DFT results

CF<sub>3</sub>C(O)O* → CF<sub>3</sub>* + CO<sub>2</sub>* on Ir(211) by harmonic transition-state theory on rev-vdW-DF2 (remark: this method missed its lab check on barriers) -> log10 of the forward rate constant in s⁻¹ at 200 °C -8.3, log10 of the forward rate constant in s⁻¹ at 300 °C -4.5, log10 of the forward rate constant in s⁻¹ at 400 °C -1.8, log10 of the backward rate constant in site⁻¹ s⁻¹ at 300 °C and unit coverages -6.5
the reaction Ru(cyclo[CH2CHCHCHCHCH])* → Ru* + cyclo[CH2CHCHCHCHCH]* on Ru(10-11) by harmonic transition-state theory on r2SCAN+rVV10//rev-vdW-DF2 (remark: the same calculation in rev-vdW-DF2 missed its lab check on barriers; the barrier may be too low, as DFT didn't follow the whole path) -> log10 of the forward rate constant in s⁻¹ at 200 °C 5.9, log10 of the forward rate constant in s⁻¹ at 300 °C 7.2, log10 of the forward rate constant in s⁻¹ at 400 °C 8.0, log10 of the backward rate constant in site⁻¹ s⁻¹ at 300 °C and unit coverages 5.5
SiHBr<sub>2</sub>(a) → SiBr<sub>2</sub>(a) + H(a) on the Mo(111) facet by harmonic transition-state theory on r2SCAN+rVV10//rev-vdW-DF2 (remark: the same calculation in rev-vdW-DF2 missed its lab check on barriers; the path may rise further; only an estimate, as no saddle converged; further bonds break past the saddle) -> log10 of the forward rate constant in s⁻¹ at 200 °C 10.9, log10 of the forward rate constant in s⁻¹ at 300 °C 11.4, log10 of the forward rate constant in s⁻¹ at 400 °C 11.7, log10 of the backward rate constant in site⁻¹ s⁻¹ at 300 °C and unit coverages 7.9
splitting of CHCCHCCH* into CHCCH* and CHC* on the RuAl(100) surface with aluminum as the outermost layer by harmonic transition-state theory on r2SCAN+rVV10//rev-vdW-DF2 (remark: the same calculation in rev-vdW-DF2 missed its lab check on barriers; no saddle was found on the path) -> log10 of the forward rate constant in s⁻¹ at 200 °C -3.5, log10 of the forward rate constant in s⁻¹ at 300 °C -0.4, log10 of the forward rate constant in s⁻¹ at 400 °C 1.8, log10 of the backward rate constant in site⁻¹ s⁻¹ at 300 °C and unit coverages 8.8
the reaction CNC(CH2)NC* → CH2CNC* + CN* on Rh(111) by harmonic transition-state theory on r2SCAN+rVV10//rev-vdW-DF2 (remark: the same calculation in rev-vdW-DF2 missed its lab check on barriers; the slab's lower magnetic state isn't used) -> log10 of the forward rate constant in s⁻¹ at 200 °C 1.8, log10 of the forward rate constant in s⁻¹ at 300 °C 3.7, log10 of the forward rate constant in s⁻¹ at 400 °C 5.0, log10 of the backward rate constant in site⁻¹ s⁻¹ at 300 °C and unit coverages 4.9
TiBr<sub>4</sub>(a) → TiBr<sub>3</sub>(a) + Br(a) on the Si-terminated (111) face of TiSi<sub>2</sub>, Strukturbericht C54 by harmonic transition-state theory on r2SCAN+rVV10//rev-vdW-DF2 (remark: the same calculation in rev-vdW-DF2 missed its lab check on barriers) -> log10 of the forward rate constant in s⁻¹ at 200 °C 9.6, log10 of the forward rate constant in s⁻¹ at 300 °C 10.1, log10 of the forward rate constant in s⁻¹ at 400 °C 10.5, log10 of the backward rate constant in site⁻¹ s⁻¹ at 300 °C and unit coverages 7.8, log10 of the reaction probability per gas-surface collision at 300 °C 0.0
the reaction SiH3N(C(CH3)(NCH3))(CH3)* → Me-amd* + SiH3* on Co/Si-terminated CoSi(100), Me-amd: N,N'-dimethylacetamidinate by harmonic transition-state theory on rev-vdW-DF2 (remark: this method missed its lab check on barriers; it probably has a faster way to split; only an estimate, as no saddle converged) -> log10 of the forward rate constant in s⁻¹ at 200 °C 11.2, log10 of the forward rate constant in s⁻¹ at 300 °C 11.4, log10 of the forward rate constant in s⁻¹ at 400 °C 11.6, log10 of the backward rate constant in site⁻¹ s⁻¹ at 300 °C and unit coverages 7.5, log10 of the reaction probability per gas-surface collision at 300 °C 0.0
the reaction CHC* → CH* + C* on Al-terminated Al3Ti(110) by harmonic transition-state theory on r2SCAN+rVV10//rev-vdW-DF2 (remark: the same calculation in rev-vdW-DF2 missed its lab check on barriers; the saddle has no imaginary mode on a rigid slab) -> log10 of the forward rate constant in s⁻¹ at 200 °C 3.3, log10 of the forward rate constant in s⁻¹ at 300 °C 5.0, log10 of the forward rate constant in s⁻¹ at 400 °C 6.2, log10 of the backward rate constant in site⁻¹ s⁻¹ at 300 °C and unit coverages 7.9